DFT results

- hexagonal perovskite Ba<sub>5</sub>Ta<sub>4</sub>O<sub>15</sub>: r²SCAN+rVV10 formation energy from the elements -3.39 eV/atom